First-principles data

[rev-vdW-DF2//r²SCAN+rVV10] β-Si₃N₄(0001) slab capped with 6.0 OH/nm² and 6.0 NH/nm², etch step (*N)2(*NH)Si(OH) + HF(g) + NH3(g) → (*N)2SiF(OH)···*NH2 + NH3(g) (HF adding across the Si-N back bond (to *NH), with NH3 as the proton's relay), 1.50 nm² supercell (remark: r2SCAN+rVV10 missed its lab check on barriers; a higher saddle may lie on the way; a lower path may exist; a proton is already shared or passed in the adsorbed state; the saddle covers only a later part of the step; the surface is metastable, as it has a lower form): ΔE‡ relative to the adsorbed reactants = 1.53 eV, ΔE_overall (maximum of later-state minus earlier-state energy, incl. desorption) = 1.90 eV
[rev-vdW-DF2//r²SCAN+rVV10] α-quartz SiO2(10-10) with 7.6 vicinal silanols per nm², etch step (*O)2SiF2 + HF(g) → (*O)SiF3 + *OH (HF breaking the Si-O back bond; once the site has reacted with 1 HF), 1.31 nm² cell (remark: r2SCAN+rVV10 missed its lab check on barriers): ΔE‡ relative to the adsorbed reactants = 1.50 eV, transition-state energy relative to the separated reactants = 0.78 eV, ΔE‡_rev = 1.09 eV